Calculated properties

We ran r2SCAN+rVV10 on non-crystalline boron-carbon-nitrogen (55 at.% B, 28 at.% C and 17 at.% N, 2.530 g/cc) (remark: a learned potential made the glass; this method failed its lab check; its conductivities tend to be low) and found that its harmonic (Allen-Feldman) thermal conductivity at 600 K is 2.71 W/m·K.
When non-crystalline Hf20.7Si9Zr3.7O66.7 is calculated with r2SCAN+rVV10 (remark: a learned potential made the glass; this method failed its lab check; its conductivities tend to be low), the harmonic (Allen-Feldman) thermal conductivity at 100 K is 0.353 W/m·K, the harmonic (Allen-Feldman) thermal conductivity at 150 K is 0.483 W/m·K, the harmonic (Allen-Feldman) thermal conductivity at 200 K is 0.580 W/m·K, the harmonic (Allen-Feldman) thermal conductivity at 250 K is 0.652 W/m·K, the harmonic (Allen-Feldman) thermal conductivity at 400 K is 0.773 W/m·K and the harmonic (Allen-Feldman) thermal conductivity at 500 K is 0.813 W/m·K.